With optB88-vdW//rev-vdW-DF2, we obtain for the reaction SiH2I2* → SiH2I* + I* on Co/Si-terminated CoSi(100) precovered with 20.5 Co per nm² (1.17 nm² cell) (remark: the same calculation in rev-vdW-DF2 missed its lab check on clean surfaces' barriers; further bonds break past the saddle) an energy of the transition state relative to the gas-phase reactant of -1.37 eV. Calculations on SiH3CH3* → SiH2CH3* + H* over Si-terminated CoSi2(111) in the presence of 0.7 iPr-DAD per nm² (1.49 nm² cell, iPr-dad: 1,4-diisopropyl-1,4-diazabutadiene) with RPBE//rev-vdW-DF2 (remark: any barrier to entering the layer is left out; DFT didn't follow the whole path; an earlier saddle may be higher) yield an energy of the transition state relative to the gas-phase reactant of 0.45 eV. With optB88-vdW//rev-vdW-DF2, we obtain for the reaction Ir(EtCp)(chd)* → Ir(cyclo[CH2CHCHCHCHCH])(EtCp)* + H* on Ir(111) precovered with 5.6 CO per nm² (1.61 nm² cell, chd: 1,3-cyclohexadiene) (remark: the same calculation in rev-vdW-DF2 missed its lab check on clean surfaces' barriers; any barrier to entering the layer is left out) an energy of the transition state relative to the gas-phase reactant of -0.72 eV. With r²SCAN+rVV10//rev-vdW-DF2, we obtain for *CH3OH → *CH3O + *H on PF3*-precovered Mo(110), 3.6 PF3* nm⁻² (1.12 nm² surface supercell) (remark: the same calculation in rev-vdW-DF2 missed its lab check on clean surfaces' barriers; any barrier to entering the layer is left out) an energy of the transition state relative to the gas-phase reactant of -0.80 eV. Calculations on the reaction Ru(Me-amd)2(CO)2* → Ru(CH3NC(CH3)NCH2)(Me-amd)(CO)2* + H* on Ru(10-15) precovered with 10.6 B per nm² (1.69 nm² cell, Me-amd: N,N'-dimethylacetamidinate) with RPBE//rev-vdW-DF2 (remark: the barrier may be far too high, as the path may not begin at the reactant's lowest pose; the surface itself rearranges; the search may have missed a lower arrangement of the layer) yield an energy of the transition state relative to the gas-phase reactant of -0.06 eV. Calculations on the reaction Rh(acac)(cod)* → Rh(cod)* + acac* on Rh(111) precovered with 11.4 Al per nm² (1.57 nm² cell, acac: acetylacetonate, cod: 1,5-cyclooctadiene) with RPBE//rev-vdW-DF2 (remark: the layer has a lower arrangement that the search missed; the search may have missed a lower arrangement of the layer; the top lies below the separated reactants or products) yield an energy of the transition state relative to the gas-phase reactant of -1.83 eV. Calculations on HCl* → Cl* + H* on Si-terminated PtSi(011) (b < a < c setting) with 10.1 F/nm² preadsorbed (1.58 nm² surface supercell) with r²SCAN+rVV10//rev-vdW-DF2 (remark: the same calculation in rev-vdW-DF2 missed its lab check on clean surfaces' barriers; the layer has a lower arrangement that the search missed; the barrier may be far too high, as the path may not begin at the reactant's lowest pose; the surface itself rearranges; counts from the reactant's rearranged layer; the top may be too high, as its layer is in a higher form than the reactant's; may include a further rebuilding of the surface; the saddle is mainly another motion than the bond's breaking) yield an energy of the transition state relative to the gas-phase reactant of 0.33 eV and an energy of the transition state less that on the clean surface, both relative to the gas of 0.48 eV. Calculations on the reaction Si3H8* → SiH3SiH2* + SiH3* on Si-terminated Mo3Si(110) whose surface already holds 3.7 N(CH3)2 per nm² (1.35 nm² surface supercell) with optB88-vdW//rev-vdW-DF2 (remark: the same calculation in rev-vdW-DF2 missed its lab check on clean surfaces' barriers; the layer rearranges into a higher form than its reference, and a lower one may exist; the search may have missed a lower arrangement of the layer) yield an energy of the transition state relative to the gas-phase reactant of -1.23 eV and an energy of the transition state less that on the clean surface, both relative to the gas of 0.29 eV.